Calculated properties

formula	system	theory	remark	Rice-Wang change in the work of separation per solute atom (negative if embrittling) (solute at its most stable site on either fracture surface) [eV]	change in the work of separation per area (solute at its most stable site on either fracture surface) [J/m²]
Ca at the Σ3 (110) twist grain boundary in bcc Mo	one solute atom per 0.84 nm²	DFT-r2SCAN	only its sign was checked against measurements	-3.83	-0.73
Ni at the Σ5 (001) twist grain boundary in fcc Cu	0.64 nm² per solute atom	DFT-r2SCAN	only its sign was checked against measurements	-0.03	-0.01